clean Ru(0001), surface Ru atom (bonded to 9 Ru, and to N of the adsorbate; 0.1 Å above the adsorbate-free surface's top heavy atom) beside intact adsorbed SiMe3(NEt2), adsorption density 0.99 nm⁻²; r²SCAN+rVV10; shortest bond length Ru-Ru 2.62 Å; longest bond length Ru-Ru 2.74 Å; bond length Ru-N (to the adsorbate) 2.51 Å